Simulation summary

crystal  symmetry  case  functional  remark  result  measured
SrCa3O4  #65  -  hybrid DFT (HSE06)  -  calculated band-gap energy 5.1 eV  -
LiCaN  Pnma  -  hybrid DFT (HSE06)  -  calculated band-gap energy 2.4 eV  -
Ca2Hg2N  R-3m  -  r²SCAN+rVV10  -  E_f -0.7 eV/atom  -
TaMoTe3I  #53  -  r²SCAN+rVV10  -  bulk modulus B 37 GPa  -
RbSc3Ta2W2O16  #12  -  hybrid DFT (HSE06)  -  net spin moment 0.0 Bohr magnetons per atom  -
Ag3TaTe3Se  #160  -  DFT (r2SCAN)  -  dE_g/dT near 300 K (fixed lattice, r2SCAN phonons) -0.297 meV/K  -
2H-GaSb  -  -  the study of doping limits (r²SCAN+rVV10, against HSE06's band edges)  -  p-type doping limit above the VBM -0.99 eV; upper limit of the Fermi level under n-type doping, measured down from the CBM -0.15 eV  -
lithiowodginite (LiTa3O8)  -  -  DFT (r2SCAN)  -  shear modulus μ 69 GPa; E 174 GPa  -
Mg12Zn3RhTe16  #217  -  r²SCAN+rVV10  -  shear modulus μ 15 GPa; E 39 GPa  -
Na11CuSi12O12N12  #1  -  r²SCAN+rVV10  -  E_f -1.9 eV/atom  -
Li4Zn3S5  P-4m2  P on S's site  r²SCAN, against HSE06's band edges  -  donor CTL below the CB minimum 3.05 eV; EA − EV 1.09 eV; energy separation between the deepest defect level and the nearest band edge 1.09 eV; classical capture barrier 4.72 eV  -
ZrRuTe4  P21/m  (001) surface, slab: large  DFT (r2SCAN)  -  adsorption energy E_ads of H at the r2SCAN level 0.25 eV; DFT-r2SCAN OOH adsorption energy 4.05 eV; r2SCAN adsorption energy of H relative to that of OOH -3.80 eV  -
MnGe2O6  #60  -  hybrid DFT (HSE06)  -  calculated Eg^dir 3.38 eV; calculated band-gap energy (incl. SOC) 3.26 eV  -
Y3Bi5O12  I213  element: O, temperature: 1200, vacancies: 2  PET-MAD corrected by r²SCAN+U, by classical dynamics  -  activation energy for O diffusion with 2% O vacancies from MD with a DFT-corrected potential 0.74 eV  -
KLi2Ti4Si8O24  #2  -  DFT (r2SCAN)  -  E_f -3.0 eV/atom  -
Cu4Pd12S7(110)  #217  -  DFT (r2SCAN)  on the CuPd2 side of (110), with the saddle 0.64 eV below the gas  H2 dissociation barrier starting from the gas-phase molecule at the r2SCAN level 0 eV  -
zircon-type HoVO4  -  -  r²SCAN+rVV10  -  shear modulus μ 56 GPa; E 151 GPa  -
B2O3  #15  -  DFT (r2SCAN)  -  shear modulus μ 41 GPa; E 97 GPa  B2O3 (amorphous): Young's modulus 17 GPa; B2O3 (amorphous, glass): shear modulus 6.55 GPa (298 K)
Th5Pt2In4  #55  neutral vacancy on the In sublattice, In-rich chemical potentials  DFT (r2SCAN)  -  energy of formation 1.8 eV  -
Na21Sr2O(CN2)11(NH2)  #1  -  r²SCAN+rVV10  -  bulk modulus B 47 GPa  -
La16Ni7VO24F16  #2  -  r²SCAN+U  the magnetic order is undecided  net spin moment 0.1 Bohr magnetons per atom  -
PtTi15O32  #5  -  DFT (r2SCAN)  -  shear modulus μ 95 GPa; E 251 GPa  -
Fe3Al3Si2  P-1  (11-1) surface  DFT (r2SCAN)  -  surface energy σ 1.8 J/m2  -
Zr9O2N4(10-12)  #165  -  DFT (r2SCAN)  -  surface energy σ 2.0 J/m2  -
CsTaN2(100)  #122  -  r²SCAN+rVV10  a learned potential puts a cut that couldn't be used 0.18 J/m² lower  semilocal ionization energy 3.09 eV; EA (semi-local DFT) 0.48 eV  -
Nd3Pt2  #148  compare: mixture  BEEF-vdW  -  formation energy calculated with the BEEF-vdW functional -0.934 eV/atom; σ(ΔEf) over the BEEF-vdW ensemble 0.147 eV/atom; spread in the energy relative to the mixture of competing phases 6 meV/atom; share of ensemble functionals that energetically favor it over the mixture of competing phases 28 %  -
CaPb2S3  Immm  neutral S vacancy, S-rich  r²SCAN+rVV10  -  energy of formation 3.1 eV  -
ScZr3C3Cl2(0001)  #156  -  DFT (r2SCAN)  -  surface energy σ 0.1 J/m2  -
GaTiO3F(110)  #83  -  DFT (r2SCAN)  -  E_vac − E_VBM 7.9 eV  -
K15BaO(CN2)7(OH)  #8  -  r²SCAN+rVV10  -  shear modulus μ 14 GPa; E 37 GPa  -
BiB3O6  #5  -  DD-RSH-CAM with spin-orbit coupling  -  calculated Eg^dir − Eg (DD-RSH-CAM) 0.44 eV  -
Hf2CuAu2  I4/mmm  -  DFT (r2SCAN)  -  cell volume per atom 18 A^3/atom  -